* the gas-phase reaction Ir(allyl)(chd) → Ir(chd) + allyl, chd: 1,3-cyclohexadiene: CCSD(T)//PBE0-D3(BJ) (remark: not checked against measurements; the program warned about an electronic state) ΔH_diss(298 K) of the bond 400.8 kJ mol⁻¹